With r2SCAN, we obtain for an O atom (bonded to 1 In, 1 Ga and 2 Zn; 3.28 Å from the defect) at an O vacancy (charge 0; the missing O was bonded to 1 In, 1 Ga and 1 Zn; nearest metals Ga at 1.8 Å, In at 2.1 Å, Zn at 2.4 Å, Ga at 2.8 Å and Ga at 3.2 Å) in amorphous InGaZnO4 (remark: not checked against measurements; a learned potential made the glass; it may ionize in a larger cell; with the core hole its sign may differ) an O 1s BE shift (initial state only) vs. mean O BE of the defect-free film of 0.08 eV and an initial-state chemical shift of the O 1s XPS binding energy from the same atom's defect-free value of 0.14 eV.